Calculated properties

AgCuGa$_2$Se$_4$ (I$\bar{4}$, #82), point defect V$_{\mathrm{Ag}}$, under the most favorable growth conditions for the defect by r²SCAN with HSE06 band edges → formation energy with the Fermi level at midgap -0.10 eV